DFT results

Formula; Space group; Method; Result
orthorhombic Ge6Ta2W; C222; DFT-r2SCAN; "elastic constant C44 119 GPa; elastic constant C55 119 GPa; elastic constant C66 115 GPa"
triclinic BrCl3Na; P1; r2SCAN + spin-orbit coupling; "valence-band spin splitting 18 meV; CB spin splitting 13 meV; k-linear conduction-band spin-splitting coefficient 0.08 eV Å"